First-principles data

vacuum-separated ZrO2 (111) slab containing 5 cation planes and constructed from the non-centrosymmetric orthorhombic structure (space group Pca2_1), polarization along c, chlorine substituted for oxygen 2:1 on both surfaces, 1 O replaced per surface per 46 Å² cell
functional: r2SCAN on r2SCAN+rVV10 geometries
remark: not checked against measurements
energy of the crystal that it was cut from relative to the bulk monoclinic (P21/c) phase: 50.0 meV per cation

unsupported 2-cation-layer HfO2 (100) slab cleaved from the centrosymmetric orthorhombic Pbcn phase, bare slab, Miller indices for a 4.9 × 5.7 × 5.2 Å cell
functional: r2SCAN on r2SCAN+rVV10 geometries
remark: not checked against measurements
energy of the crystal that it was cut from relative to the bulk monoclinic (P21/c) phase: 92.7 meV per cation

a free-standing (112) film of 16 cation layers cut from tetragonal (P42/nmc) Hf0.5Zr0.5O2, indexed on a 3.6 × 3.6 × 5.2 Å cell, Hf and Zr in alternate planes, bare
functional: PBEsol on r2SCAN+rVV10 geometries
remark: not checked against measurements
energy of the crystal that it was cut from relative to the bulk monoclinic (P21/c) phase: 106.6 meV per cation